formula; case; functional; remark; C_Q (e²qQ/h) of ⁶⁷Zn [MHz]
amorphous InGaZnO4 of low density (5.53 g/cm³); Zn atom (bonded to 4 O at 1.84 to 2.12 Å), defect-free, quenched sample 3; HSE06 on r2SCAN geometries; "such values missed their lab check; a learned potential made the glass"; -32.2